hexagonal La2O3 (P-3m1), Y on La's site next to interstitial O, charge -1, spin 1/2, about Cs symmetry, nucleus: La with 8 O at 2.37 to 3.21 Å, 2.39 Å from the atom with the most spin, mean of 2 alike / r²SCAN on HSE06 geometries (remark: this charge is never the stable one; the isotropic part lacks core polarization) / isotropic HFCC for lanthanum-139 -18.1 MHz / anisotropic ¹³⁹La hyperfine coupling constant b (A∥ = a + 2b) -1.18 MHz